a-InGaZnO4 model prepared by cooling at 3 K/ps, O atom (bonded to 1 In and 2 Ga; to 2 In and 2 Ga without the defect; 3.23 Å from the defect) at an O vacancy holding two H (charge +2; as one H on metal and a hydroxyl; the missing O was bonded to 3 Ga; nearest metals Ga at 1.6 Å, Ga at 2.1 Å, Ga at 2.7 Å, Ga at 2.9 Å and In at 3.4 Å) | LAK on r2SCAN geometries (remark: such values missed their lab check; a learned potential made the glass; includes a lasting rearrangement of the glass) | quadrupole coupling C_Q of ¹⁷O: 3.11 MHz